Simulation summary

According to r2SCAN ΔSCF on HSE06 geometries, a Ga atom (bonded to 4 O at 1.75 to 1.94 Å; 3.3 Å from the defect's centre; 4.8 Å into the amorphous InGaZnO4 from the interface) at an O vacancy with added H (charge +3; 2.4 Å into the amorphous InGaZnO4 from the interface) in a stack of amorphous SiO₂ on an amorphous InGaZnO₄ substrate (structural model 2) (remark: atoms' shifts narrowly missed their lab check; one small model of the interface; includes a wider rearrangement of the stack; an unsure alignment; atoms move off their sites; the passivant doesn't stay bonded at the defect) has a core-level Ga 2p binding-energy shift (relative to the same atom without the defect) of 0.74 eV.
At the rev-vdW-DF2 level, adsorbed CH₃C(CH)O on the Al/Cu-terminated (001) facet of the η2 phase of CuAl (lattice parameters a > c > b) shows a shortest bond from adsorbate C to surface Al of 2.08 Å, a shortest bond from adsorbate O to surface Al of 1.82 Å, a longest C-H bond length within the adsorbate of 1.10 Å, a longest C-C bond length within the adsorbate of 1.50 Å and a C-O bond length within the adsorbate of 1.30 Å.
According to PBEsol ΔSCF on r2SCAN+rVV10 geometries, an F atom (bonded to 2 Zn of the surface) of reacted MoF6 (split into F5MoO (with O from the slab, on Zn) and F (on Zn)) on fluorinated ZnO(10-10) (wurtzite) with F at 11.9 per nm² (coverage 0.75 per nm²) (remark: not checked against measurements; the surface is metastable, as it has a lower form; other products may be lower) has a core-level F 1s binding-energy shift (relative to F bonded to Mo in gaseous MoF6) of -1.43 eV.
According to LAK on r2SCAN geometries, an In atom (bonded to 5 O; 3.63 Å from the defect) at interstitial H (charge -1; as H on metal; nearest metals In at 1.9 Å, In at 1.9 Å, In at 3.1 Å, In at 3.3 Å and Zn at 3.4 Å) in a-In-Zn-O (cation ratio In:Zn = 5:1) (remark: such values missed their lab check, which had only other elements; a learned potential made the glass; usually not the lowest form at this charge) has a quadrupole coupling C_Q of ¹¹⁵In of 213 MHz.
According to BEEF-vdW on rescaled rev-vdW-DF2 geometries, a layer of atomic O on the Ni/Si-terminated NiSi(010) surface (axes b < a < c, 5.2 O atoms/nm²) (remark: the same calculation in rev-vdW-DF2 missed its lab check on pure metals) has a mean adsorption energy per O atom (O taken from gaseous H2O minus H2, negative if exothermic) of -1.16 eV.
According to r2SCAN with half a core hole, an O atom (neighbours Zn at 1.92 Å (which has 4 O), Zn at 1.95 Å (4 O), Zn at 1.96 Å (4 O), Zn at 2.01 Å (4 O)) in a-In-Zn-O (cation ratio In:Zn = 1:2) (defect-free, quenched sample 2, 1 eV broadening, energy scale calibrated to ZnO's measured peak) (remark: not checked against measurements; a learned potential made the glass) has a peak cross-section of the O K-edge absorption (1st of 4 peaks) of 1.19 Mb, a peak cross-section of the O K-edge absorption (2nd of 4 peaks) of 0.99 Mb, a peak cross-section of the O K-edge absorption (3rd of 4 peaks) of 0.63 Mb and a peak cross-section of the O K-edge absorption (4th of 4 peaks) of 0.48 Mb.
At the r2SCAN+rVV10 level, the reaction CuCl(py)* + pyridine(g) → CuCl(py)2* (py = pyridine) at a top Cu atom (originally bonded to 1 O) on clean Cu₂O(111) surface (1.24 nm² cell) (remark: not checked against measurements; another spin state is close in energy; crowded by its periodic images; its electronic state is in doubt) shows a reaction energy of the ligand's uptake of -1.24 eV.
According to r2SCAN on HSE06 geometries, the vacancy–La complex (V(O)–La(Zr)) in zircon-type ZrSiO₄ (charge 0, spin 1/2, about Cs symmetry, nucleus: O with 1 Si at 1.61 Å, 1 Zr at 2.18 Å and 1 La at 2.31 Å, 5.7 Å from the atom with the most spin) (remark: this charge is never the stable one; in a test radical the isotropic part was over 25% off the all-electron value) has an isotropic ¹⁷O hyperfine coupling a of -6.66 MHz and an axial ¹⁷O hyperfine coupling b (A∥ = a + 2b) of -0.81 MHz.
At the r2SCAN+rVV10 level, a gain peak (mostly the O-H stretch of hydrogen-bonded OH bonded to Si) in the infrared difference spectrum (after less before, reacting groups only, field normal to the surface, 20 cm-1 line width) of the step O-MoCl3(OH)* + H2O → O-MoCl2(OH)2* + HCl (earlier: MoCl5 binds at O-H and loses Cl as HCl, then H2O replaces the grafted group's Cl with OH, releasing HCl) on hydroxylated α-cristobalite SiO₂(101) (single silanols, 4.9 OH/nm²) (1.6 nm² cell) (remark: such values missed their lab check in r2SCAN+rVV10; the product may have lower forms) shows a harmonic wavenumber of 3567 cm-1.
At the RPBE//rev-vdW-DF2 level, the reaction NH3* → NH2* + H* on Al/Cu-terminated θ-CuAl2(101) shows an activation barrier from the adsorbed reactant of 1.04 eV and an energy of the transition state relative to the gas-phase reactant of 0.54 eV.
At the r2SCAN+rVV10 level, an F atom (in F4Mo; bonded to Mo; F-Mo 1.85 Å; one of 2 alike) of reacted MoF6 (split into F4MoO (with O from the slab, on O and Ti) and 2 × F (on Ti)) on bare rutile TiO2(110) (coverage 0.87 per nm²) (remark: other products may be lower) shows a height above the adsorbate-free surface's top heavy atom of 3.4 Å.
According to optB88-vdW on rev-vdW-DF2 geometries, an ordered monolayer of the carboxylic acid C9H18O2 (R-COOH → RCOO* + ½ H2, R = octyl) on clean Rh(111) (5.36 molecules per nm², 1 per cell) (remark: not checked against measurements) has a reaction energy per molecule (from the uncoated surface and the gas, negative if favourable) of -1.79 eV.